Ta3N (space group P-6m2) was studied in r²SCAN, where its density equals 15.68 g/cm³, its mean distance to the nearest neighbour equals 2.396 Å, its lattice constant a equals 2.922 Å, its lattice constant c equals 7.975 Å and its mean distance from the Ta site to its first shell of neighbours equals 2.732 Å. Ba2Ca2Ag4AsP3 (space group Cm) was studied in r²SCAN, where its density equals 5.569 g/cm³, its mean distance to the nearest neighbour equals 2.787 Å, its lattice constant a equals 18.29 Å, its lattice constant b equals 4.449 Å, its lattice constant c equals 7.708 Å and its β of the conventional cell equals 114.9 °. BaAl4GeSi2 (space group P4/mmm) was studied in GGA-PBEsol, where its density equals 3.691 g/cm³, its mean distance to the nearest neighbour equals 2.656 Å, its lattice constant a equals 4.069 Å, its lattice constant c equals 10.16 Å and its mean distance from the Al site to its 4 nearest neighbours equals 2.605 Å. Within r²SCAN, Ti2Pt2GeSn (space group R3m) is found to have a density of 10.05 g/cm³, a mean distance to the nearest neighbour of 2.580 Å, a lattice constant a of 4.286 Å, a lattice constant c of 21.11 Å and a mean distance from the Sn site to its 4 nearest neighbours of 2.663 Å.